Mg2GeSiP4 (I-4)
functional: PET-OMat-S (machine-learned potential)
arithmetic mean of the Voigt and Reuss shear moduli: 32.75 GPa
VRH Young's modulus: 84.44 GPa
second-order elastic constant C11: 106.7 GPa
second-order elastic constant C12: 47.77 GPa
second-order elastic constant C13: 54.44 GPa
second-order elastic constant C33: 78.69 GPa